Simulation summary

Calculations on Na2MgSi5O12 clinopyroxene with r2SCAN shifted to the HSE06 gap yield a direct optical absorption onset E_onset at 1 μm⁻¹ of 7.19 eV, a calculated optical absorption onset relative to Eg of 0.18 eV, a direct optical absorption onset E_onset at 10 μm⁻¹ of 8.61 eV, a direct optical absorption coefficient α at λ = 589 nm of 0.00 per μm and an ideal solar cell efficiency for a 0.5 μm thick absorber with direct absorption only of 0.0 %. Calculations on NaTl2NpCl6 (C2/m) with r2SCAN+rVV10 shifted to the HSE06 gap yield a direct optical absorption onset E_onset at 1 μm⁻¹ of 3.71 eV, a calculated optical absorption onset relative to Eg of 0.69 eV, a direct optical absorption onset E_onset at 10 μm⁻¹ of 4.61 eV, a direct optical absorption coefficient α at λ = 589 nm of 0.00 per μm and an ideal solar cell efficiency for a 0.5 μm thick absorber with direct absorption only of 1.2 %. Calculations on Cs2RbVOF5 (I4mm) with r2SCAN+U shifted to the HSE06 gap yield a direct optical absorption onset E_onset at 1 μm⁻¹ of 6.54 eV, a calculated optical absorption onset relative to Eg of 2.38 eV, a direct optical absorption onset E_onset at 10 μm⁻¹ of 6.58 eV, a direct optical absorption coefficient α at λ = 589 nm of 0.00 per μm and an ideal solar cell efficiency for a 0.5 μm thick absorber with direct absorption only of 0.0 %. Calculations on monoclinic Cd1 F6 K2 Li2 (C2/m, #12) with r2SCAN shifted to the HSE06 gap yield a direct optical absorption onset E_onset at 1 μm⁻¹ of 7.66 eV, a calculated optical absorption onset relative to Eg of 0.67 eV, a direct optical absorption onset E_onset at 10 μm⁻¹ of 8.18 eV, a direct optical absorption coefficient α at λ = 589 nm of 0.00 per μm and an ideal solar cell efficiency for a 0.5 μm thick absorber with direct absorption only of 0.0 %. With r2SCAN shifted to the HSE06 gap, we obtain for rhombohedral K1 O2 Rh1 (R-3m, #166) a direct optical absorption onset E_onset at 1 μm⁻¹ of 3.56 eV, a calculated optical absorption onset relative to Eg of 0.29 eV, a direct optical absorption onset E_onset at 10 μm⁻¹ of 3.75 eV, a direct optical absorption coefficient α at λ = 589 nm of 0.00 per μm and an ideal solar cell efficiency for a 0.5 μm thick absorber with direct absorption only of 0.9 %. With r2SCAN+rVV10 shifted to the HSE06 gap, we obtain for monoclinic Cl6 Pa1 Tl1 (C2/m, #12) a direct optical absorption onset E_onset at 1 μm⁻¹ of 4.20 eV, a calculated optical absorption onset relative to Eg of 0.27 eV, a direct optical absorption onset E_onset at 10 μm⁻¹ of 4.66 eV, a direct optical absorption coefficient α at λ = 589 nm of 0.00 per μm and an ideal solar cell efficiency for a 0.5 μm thick absorber with direct absorption only of 0.0 %. With r2SCAN+rVV10 shifted to the HSE06 gap, we obtain for triclinic C7H5LaO7S (P-1, #2) a direct optical absorption onset E_onset at 1 μm⁻¹ of 4.25 eV, a calculated optical absorption onset relative to Eg of 0.00 eV, a direct optical absorption onset E_onset at 10 μm⁻¹ of 4.31 eV, a direct optical absorption coefficient α at λ = 589 nm of 0.00 per μm and an ideal solar cell efficiency for a 0.5 μm thick absorber with direct absorption only of 0.0 %. With r2SCAN+rVV10 shifted to the HSE06 gap, we obtain for C3H5ClN4O4 (P21/c) a direct optical absorption onset E_onset at 1 μm⁻¹ of 3.32 eV, a calculated optical absorption onset relative to Eg of 0.06 eV, a direct optical absorption onset E_onset at 10 μm⁻¹ of 5.44 eV, a direct optical absorption coefficient α at λ = 589 nm of 0.00 per μm and an ideal solar cell efficiency for a 0.5 μm thick absorber with direct absorption only of 1.9 %. With r2SCAN+U shifted to the HSE06 gap, we obtain for alpha-FeSO4 (Cmcm, #63) a direct optical absorption onset E_onset at 1 μm⁻¹ of 4.28 eV, a calculated optical absorption onset relative to Eg of 0.34 eV, a direct optical absorption onset E_onset at 10 μm⁻¹ of 6.11 eV, a direct optical absorption coefficient α at λ = 589 nm of 0.00 per μm and an ideal solar cell efficiency for a 0.5 μm thick absorber with direct absorption only of 0.0 %. With r2SCAN shifted to the HSE06 gap, we obtain for monoclinic Ba3 Cl4 Li2 O7 V2 (C2/m, #12) a direct optical absorption onset E_onset at 1 μm⁻¹ of 4.77 eV, a calculated optical absorption onset relative to Eg of 0.22 eV, a direct optical absorption onset E_onset at 10 μm⁻¹ of 5.17 eV, a direct optical absorption coefficient α at λ = 589 nm of 0.00 per μm and an ideal solar cell efficiency for a 0.5 μm thick absorber with direct absorption only of 0.0 %. Calculations on MgMn3Cl8 (R-3m) with r2SCAN+U+rVV10 shifted to the HSE06 gap yield a direct optical absorption onset E_onset at 1 μm⁻¹ of 5.93 eV, a calculated optical absorption onset relative to Eg of 1.09 eV, a direct optical absorption onset E_onset at 10 μm⁻¹ of 6.65 eV, a direct optical absorption coefficient α at λ = 589 nm of 0.00 per μm and an ideal solar cell efficiency for a 0.5 μm thick absorber with direct absorption only of 0.0 %. With r2SCAN shifted to the HSE06 gap, we obtain for Sr4RhTaO8 (Cmmm) a direct optical absorption onset E_onset at 1 μm⁻¹ of 4.45 eV, a calculated optical absorption onset relative to Eg of 0.94 eV, a direct optical absorption onset E_onset at 10 μm⁻¹ of 4.96 eV, a direct optical absorption coefficient α at λ = 589 nm of 0.00 per μm and an ideal solar cell efficiency for a 0.5 μm thick absorber with direct absorption only of 0.0 %.